First-principles data

otherwise clean Si(001)-2×1, with one Ga atom in the nearest like top site that isn't bonded to the site, reaction Cl* + H* → HCl(g) (recombinative desorption) at neighbouring atoms of two dimers in one row (Si-Cl and Si-H), 2.36 nm² cell; r2SCAN+rVV10 (remark: the saddle may be that of another motion); zero-point correction to the activation barrier -0.06 eV
stepped Si(001)-(2×1) with rebonded SB steps, H-terminated except at the reaction site, reaction Si2H6(g) → SiH3* + SiH3* (dissociative adsorption) at two neighbouring rebonded atoms at a step's foot (bare Si and bare Si), 4.73 nm² supercell; r2SCAN+rVV10; ΔE$_{ZPE}$ of the intrinsic activation barrier (adsorbed state → TS) -0.01 eV; ZPE contribution to the saddle-point energy relative to the separated reactants 0.00 eV; zero-point energy correction to the adsorption energy before reaction 0.01 eV; zero-point correction to ΔE$_{rxn}$, from the separated reactants to the product 0.05 eV
bare NiSi(010) slab (Miller indices referred to the Pnma cell with b shortest), etch step SF6(g) → 2 F (each on 1 Si) + SF4 (on 1 Ni), where the SF4 is held only through its F, with no bond from its S to the surface (SF6 breaking its S-F bond), 1.13 nm² supercell; r2SCAN+rVV10 (remark: a structure isn't fully relaxed; the surface is metastable, as it has a lower form); change in zero-point energy from the adsorbed state to the transition state -0.13 eV; change in zero-point energy from the separated reactants to the transition state -0.12 eV
hydroxylated α-cristobalite SiO$_{2}$(101) surface with a single-silanol density of 4.9 OH/nm², etch step (*CH2)2(*O)SiF + CH3F(g) → (*CH2)(*O)SiF2 + *CH2(CH3) (CH3F breaking the Si-C back bond; CH2 in place of two of the site's O neighbours), 1.63 nm² supercell; r2SCAN+rVV10; change in zero-point energy from the adsorbed state to the transition state -0.10 eV; change in zero-point energy from the separated reactants to the transition state -0.07 eV; zero-point correction to the adsorption energy before reaction 0.03 eV; change in zero-point energy from the separated reactants to the product 0.16 eV
hydroxylated wz-ZnO(0001) with 5.6 bridging OH per nm², reaction O-H* + SnI4 → O-SnI3* + HI (first ligand exchange), 1.08 nm² supercell; r2SCAN+rVV10 (remark: the polar slab has an unscreened field); zero-point correction to the activation barrier (from an intermediate) -0.12 eV; ZPE contribution to the saddle-point energy relative to the separated reactants -0.09 eV; zero-point energy correction to the adsorption energy before reaction 0.03 eV; ZPE contribution to the overall reaction energy, with reactants and products both at infinite separation -0.13 eV
Cl-Ge(111) surface with each top Ge atom singly terminated, etch step (*Ge)3GeCl + HF(g) → (*Ge)2GeClF + *GeH (HF breaking the Ge-Ge back bond), cell area 1.25 nm²; r2SCAN+rVV10; vibrational zero-point correction to ΔE‡ with respect to the pre-reaction adsorption complex -0.09 eV; vibrational zero-point correction to the saddle-point energy relative to the infinitely separated reactants -0.06 eV; ZPE correction to the reactant adsorption energy 0.03 eV; zero-point vibrational energy (ZPVE) contribution to the reaction energy from isolated reactants to product 0.01 eV
Re(0001) bearing 5.7 terrace Cl per nm², etch step *ReCl4 + *Cl → ReCl5(g) (the Re is an adatom, and takes Cl from the terrace), 1.05 nm² supercell; r2SCAN+rVV10 (remark: the saddle may be that of another motion); zero-point correction to the activation barrier -0.01 eV
AlN(10$\bar{1}$0) surface passivated with one fluorine atom on every top-layer aluminum and one hydrogen atom on every top-layer nitrogen, etch step *AlF + HCl(g) → *AlF-Cl + H (on 1 N) (HCl splitting its H-Cl bond), cell area 0.93 nm²; r2SCAN+rVV10; vibrational zero-point correction to ΔE‡ with respect to the pre-reaction adsorption complex -0.05 eV; vibrational zero-point correction to the saddle-point energy relative to the infinitely separated reactants -0.01 eV; ZPE correction to the reactant adsorption energy 0.04 eV; zero-point vibrational energy (ZPVE) contribution to the reaction energy from isolated reactants to product 0.14 eV
2×1-reconstructed Ge(001), otherwise H-terminated, reaction B2H6(g) → BH3* + BH3(g) (dissociative adsorption; one BH3 stays on the Ge atom) at the two atoms of one dimer (bare Ge and bare Si), 2.56 nm² supercell; r2SCAN+rVV10 (remark: the saddle covers only part of the step); ΔE$_{ZPE}$ of the intrinsic activation barrier (adsorbed state → TS) -0.06 eV; ZPE contribution to the saddle-point energy relative to the separated reactants -0.04 eV
otherwise H-covered 4H-SiC(000-1) with bilayer steps, reaction SiHCl3(g) → SiHCl2* + Cl* (dissociative adsorption) at two neighbouring atoms of a step's edge (bare Si and bare Si), 2.62 nm² cell; r2SCAN+rVV10 (remark: its electronic state is in doubt); ΔE$_{ZPE}$ of the intrinsic activation barrier (adsorbed state → TS) -0.04 eV
(0001) surface of β-Si$_{3}$N$_{4}$ covered by 6.0 NH$_{2}$ and 6.0 NH per nm², reaction N-H* + SiMe3(NEt2) → N-SiMe3* + HNEt2 (first ligand exchange), 1.50 nm² supercell; r2SCAN+rVV10; ΔE$_{ZPE}$ of the intrinsic activation barrier (adsorbed state → TS) -0.03 eV; ZPE contribution to the saddle-point energy relative to the separated reactants -0.03 eV; zero-point energy correction to the adsorption energy before reaction 0.00 eV; ZPE contribution to the overall reaction energy, with reactants and products both at infinite separation 0.04 eV
fluorinated β-phase Ga$_{2}$O$_{3}$(010) with 11.6 F per square nanometre, ligand transfer F* + GaCl3 → Cl* + GaFCl2, which hands Cl to a top Ga atom (originally bonded to 3 F and 2 O), 1.37 nm² supercell; r2SCAN+rVV10 (remark: the surface is metastable, as it has a lower form); change in zero-point energy from the adsorbed state to the transition state -0.02 eV; change in zero-point energy from the separated reactants to the transition state 0.02 eV; zero-point correction to the adsorption energy before reaction 0.04 eV
TiN(111), with a full layer of NH in the places of the next N, reaction N-H* + N-TiCl3* → (N)2TiCl2* + HCl (later ligand exchange; following N-H* + TiCl4 → N-TiCl3* + HCl; the grafted Ti is bonded to one N and two NH of the surface), 0.93 nm² supercell; r2SCAN+rVV10; zero-point correction to the activation barrier (from an intermediate) -0.10 eV; ZPE(separated products) − ZPE(initial state) -0.11 eV
H-terminated GaN(000$\bar{1}$), reaction Ga(CH3)3(g) + H* → Ga(CH3)2* + CH4(g) (exchange with a surface group; the molecule's C atom bonds to the surface group's H atom, and the rest of the molecule stays on the surface) at a surface N atom, H coverage of 3/4 monolayer, surface supercell of 1.05 nm²; r2SCAN+rVV10; ΔE$_{ZPE}$ of the intrinsic activation barrier (adsorbed state → TS) -0.15 eV; ZPE contribution to the saddle-point energy relative to the separated reactants -0.07 eV; zero-point energy correction to the adsorption energy before reaction 0.08 eV; ZPE contribution to the overall reaction energy, with reactants and products both at infinite separation 0.00 eV
hydroxylated monoclinic HfO$_{2}$(001) with 7.6 bridging OH/nm², reaction O-H* + O-HfCl3* → (O)2HfCl2* + HCl (later ligand exchange; following O-H* + HfCl4 → O-HfCl3* + HCl; the grafted Hf is bonded to two O and one OH of the surface; one surface proton has also moved), 1.06 nm² supercell; r2SCAN+rVV10 (remark: the saddle may be that of another motion); zero-point correction to the activation barrier -0.08 eV
hydroxylated monoclinic ZrO$_{2}$($\bar{1}$11) with 4.5 bridging OH/nm², reaction O-H* + (O)2Zr(NMe2)2* → (O)3Zr(NMe2)* + HNMe2 (later ligand exchange; following O-H* + Zr(NMe2)4 → O-Zr(NMe2)3* + HNMe2 and then O-H* + O-Zr(NMe2)3* → (O)2Zr(NMe2)2* + HNMe2; the grafted Zr is bonded to four O of the surface), 1.33 nm² supercell; r2SCAN+rVV10; zero-point correction to the activation barrier (from an intermediate) -0.10 eV